formula & space group & system & method & remark & result \\
\hline
a C vacancy near the interface of SiO2 on 4H-SiC(1-100) & - & 2.1 Å into the 4H-SiC from interface 2, at a site bonded to 4 Si, Fermi level at the VBM of 4H-SiC, against graphite & hybrid DFT (HSE06) & one site in one model; not checked against measurements & formation energy for a defect charge of 0 4.64 eV; formation energy for a defect charge of -1 7.27 eV; formation energy for a defect charge of -2 10.17 eV \\
In$_{2}$O$_{3}$ (indium(III) oxide) & Ia$\bar{3}$, No. 206 & bixbyite, tensile strain along [110] with the remaining stresses zero & DFT (PBEsol) & not checked against measurements; earlier instabilities weren't tested & ε$_{eng}$ at peak tensile stress 15 % \\